Computed values

Hf1 O5 W1 (Pmm2, No. 25) ((001) in-plane biaxial strain of +1%) was studied in MACE-MPA-0 (machine-learned potential), where its E_strain equals 3.755 meV/atom and its mean biaxial stress (tension positive) equals 4.030 GPa.
Ruddlesden-Popper Sr2HfO4 (I4/mmm) was studied in GGA-PBEsol (remark: without LO-TO splitting), where its ω_max(Γ) equals 624 1/cm.
B3 Ga3 N5 P1 (P3m1, No. 156) (lattice fixed to that of Ga3B3N5As) was studied in DFT-LDA, where its calculated electronic band gap equals 0.28 eV.
Within GFN1-xTB (tight binding), Mo1 Nb1 S2 Se2 (Cm, No. 8) is found to have a density of states within about 0.2 eV of the Fermi energy of 0.733 states/eV per atom.
Ca2TiSnO6 (Pmm2) was studied in GGA-PBEsol, where its calculated electronic band gap equals 2.77 eV.
Within vdW-DF, Hf2 Se6 V1 (P-3m1, No. 164) (remark: doubtful) is found to have a mean atomic volume of 26.5 Å3/atom.
Within GGA-PBE, Sr4P2O (I4/mmm) (on the lattice of Sr4As2O) is found to have a bulk modulus B0 of 41 GPa.
O6 Pb1 Sr1 Zr2 (P4/mmm, No. 123) (lattice fixed to that of BaSrZr2O6) was studied in GGA-PBEsol (remark: doubtful), where its directionally averaged hole effective mass (harmonic mean) equals 1.506 m_e.
Within WC, α-Ti3AlC2 ([0001] axis strained uniaxially by +3%) is found to have a calculated electronic band gap of 0.00 eV. Experiment gives unstrained Ti3AlC2 (MAX phase, P63/mmc) a band gap of 0 eV (a metal, no gap).
Al1 As3 Ga2 (I-4m2, No. 119) was studied in MACE-MPA-0 (machine-learned potential), where its mean atomic volume equals 23.6 Å3/atom.
ordered Ta0.5Nb0.5S2 (P-6m2, No. 187) was studied in PBE+D3(BJ), where its density of states within about 0.2 eV of the Fermi energy equals 0.809 states/eV per atom.
Pt1 Se4 Zr1 (P2/m, No. 10) (at 6 GPa) was studied in WC, where its calculated electronic band gap equals 0.00 eV.